We ran r2SCAN+rVV10 on PdAu$_{2}$SiSe$_{4}$ [Ibam] and found that its bulk modulus B is 28 GPa.

When Li$_{2}$CuVSe$_{2}$S$_{2}$ [Cmm2] is calculated with r2SCAN, harmonic, the lowest optical phonon frequency ω$_{opt}$(Γ) in r2SCAN (< 0 if imaginary) is 60 cm^-1, the highest optical phonon frequency at the Gamma point calculated with r2SCAN without LO/TO splitting is 494 cm^-1, the minimum r2SCAN phonon frequency at cell-doubling zone-boundary points (negative if imaginary) is 19 cm^-1, the largest-magnitude imaginary frequency in the r2SCAN phonon spectrum (shown as negative, 0 if none) is 0 cm^-1, the max. phonon freq. (r2SCAN) is 494 cm^-1 and the mean vibrational frequency from the r²SCAN functional is 231 cm^-1.